| compound | space group | case | method | theoretical band gap [eV] | experiment |
|---|---|---|---|---|---|
| monoclinic intermetallic Zr2TaMo3 | P2/m | - | HSE06 hybrid DFT | 0.0 | - |
| NiAs-type PtSn | P63/mmc | +1.6% biaxial strain in the (11-20) plane | DFT (PBEsol) | 0.0 | unstrained PtSn (B8_1, P63/mmc): band gap 0 eV (a metal, no gap) |
| orthorhombic CdZn7Se2Te6 | Pmm2 | under biaxial strain of +0.8% in the (010) plane | HSEsol | 1.7 | - |
| monoclinic ScAlO3 (scandium aluminum oxide) | P21/m | under biaxial strain of -3% in the (100) plane | TASK | 6.2 | - |